Calculated properties

compound	space group	theory	diffusion Monte Carlo correction to the cohesive energy [eV per atom]
KP3I4	P-1	diffusion Monte Carlo on cohesion (with LDA's fixed nodes, against r2SCAN+rVV10)	-0.17
Si3B22C4	Cm	diffusion Monte Carlo on cohesion (with LDA's fixed nodes, against r2SCAN)	-0.15
AlPO4	Cmcm	diffusion Monte Carlo on cohesion (with LDA's fixed nodes, against r2SCAN)	-0.02
rhombohedral AlSrC₂	R3̄m	diffusion Monte Carlo on cohesion (with LDA's fixed nodes, against r2SCAN)	-0.02